Simulation summary

* Ta3Nb2C5 (I4/mmm): MACE-MPA-0 (machine-learned potential) formation energy -0.60 eV/atom
* rhombohedral Mg2Cd2HgS5 (R3m): PBE+D3 (remark: doubtful: it includes the strain energy of another functional's geometry) formation energy -0.98 eV/atom
* Nb5Sb4 (I4/m): PBEsol (remark: doubtful: it includes the strain energy of another functional's geometry) formation energy -0.34 eV/atom
* orthorhombic AuInAsCl (Pmn2_1): PBE formation energy -0.18 eV/atom